Compound, Space group, Method, Remark, Energy required to release solid cadmium [eV per Cd atom]
PtCd, P213, r2SCAN+rVV10, the crystal is unstable, 0.27
HgCd3Te4, P-43m, r2SCAN+rVV10, -, 1.02